Computed values

Ca$_2$SnBiN (P4/mmm) by DFT (r2SCAN) => reflectivity at 450 nm 52 %, reflectivity at 550 nm 52 %, reflectivity at 633 nm 56 %, reflectivity at 650 nm 56 %
C6H17NO2P2 (P-1) by DFT (r2SCAN) => band gap E$_g$ neglecting spin-orbit coupling (r2SCAN) 5.14 eV
NbRhZn$_2$ (Pmmn) by DFT (r2SCAN) => ρλ along the worst axis 34.9 ×10⁻¹⁶ Ω m²
YbFe$_2$Ge$_2$ (I4/mmm) by DFT (r2SCAN) => ε′(633 nm) 0.89, imaginary part of the dielectric function at 633 nm 16
Sc$_2$WFe$_3$ (P6$_3$/mmc) by r2SCAN + spin-orbit coupling => magneto-crystalline anisotropy energy density K$_{MCA}$ 2.35 MJ/m³, magnetocrystalline anisotropy energy 0.45 meV per magnetic atom
RuIr$_2$ (P-3m1) by DFT (r2SCAN) => DOS at E$_F$ 0.89 per eV per atom
BaHfOS$_2$ (P4/mmm) by DFT (r2SCAN) => m$_h$ (∥ ab) 1.0 mₑ, hole effective mass along the c axis 2.3 mₑ
Hf$_2$Mo$_3$B$_4$ (Pnma) by DFT (r2SCAN) => main component V$_{zz}$ of the EFG tensor at Hf 15.1 ×10²¹ V/m², electric field gradient asymmetry η at the hafnium nucleus 0.32, Hf quadrupolar coupling constant C$_Q$ (absolute value) 1232 MHz, highest ν$_{NQR}$(Hf) 261 MHz
AlNpF$_6$ (Fm-3m) by r2SCAN+U => 2p orbital population per F atom (occupied states) 5.6, F 2p-band center vs. VBM (occupied states) -6.00 eV
Cs$_3$MgBr$_5$ (I4/mcm) by r2SCAN+rVV10 => energy above the convex hull 14 meV/atom, atomisation energy per atom 3.25 eV per atom, mass per unit volume 3.94 g/cm3
L12 LuAl$_3$ (Pm-3m) by DFT (r2SCAN) (remark: metallic, and in good metals electrons carry most of the heat) => B/G 1.17, v$_l$ 5.66 km/s, shear wave velocity 3.58 km/s, v$_m$ 3.94 km/s, θ$_D$ 448 K, κ$_{min}$ 1.0 W/(m·K)
YSb$_3$Se$_6$ (P2$_1$/m) by r2SCAN+rVV10 => computed lowest direct bandgap including spin-orbit interaction 0.69 eV